Computed values

Crystal, System, Functional, Remark, Result
bare (110) surface of RuO₂, "ordered monolayer of the phosphonic acid C8H19O3P (R-PO(OH)2 → RPO3H* + H*, R = octyl, H* on a surface anion), molecular coverage 2.55 nm⁻², 1 per periodic cell", BEEF-vdW on rev-vdW-DF2 geometries, "not checked against measurements; r2SCAN+rVV10's magnetism here may be an artefact; without spin, though the layer may be magnetic", "reaction energy per molecule (from the uncoated surface and the gas, negative if favourable) -3.40 eV"
clean Cu(100), "ordered monolayer of the alcohol C4H10O (R-OH → RO* + ½ H2, R = butyl), molecular coverage 5.26 nm⁻², 2 per periodic cell", BEEF-vdW on rev-vdW-DF2 geometries, not checked against measurements, "reaction energy per molecule (from the uncoated surface and the gas, negative if favourable) -0.29 eV; work function of the uncoated surface 4.74 eV"